compound & symmetry & system & theory & work function [eV] \\
\hline
Zr$_3$Ir$_2$NiZnAl$_2$ & Amm2, #38 & (010) surface, 6.1 Å thick layer & PBEsol & 3.8 \\